Computed values

crystal	symmetry	functional	remark	excess enthalpy over a mechanical mixture of I4/mmm Bi₂O₂Se and I4/mmm Sc₂O₂Se [meV/atom]
ScBiO₂Se	Cmcm	r2SCAN meta-GGA	doubtful: it includes the strain energy of another functional's geometry	41.25
Sc₃BiO₄Se₂	Amm2	r2SCAN meta-GGA	doubtful: it includes the strain energy of another functional's geometry	34.07